First-principles data

PBE+D3(BJ) run on InS, sheet, two layers, parallel, S over S finished: a-axis length = 3.857 Å, average nearest-neighbor distance ⟨d_NN⟩ = 2.529 Å, thickness d from the bottommost to the topmost atom = 13.99 Å, interlayer separation d (center to center) = 8.797 Å